DFT results

monoclinic InGaZnO4 (P2/m, no. 10), W on the Ga site, Ga and Zn ordered in rows, charge +2, spin 1/2, about Cs symmetry, nucleus: W with 5 O at 1.84 to 2.11 Å, part of the defect and with the most spin by PBEsol on HSE06 geometries (remark: transition-metal guests' couplings missed their lab check; sensitive to the k-mesh; much of the isotropic part may be the PAW potential's error; the PAW potential made test molecules' isotropic parts too large; the orbital term is left out, and may be large; the isotropic part lacks core polarization) => isotropic hyperfine parameter a for ¹⁸³W -41.6 MHz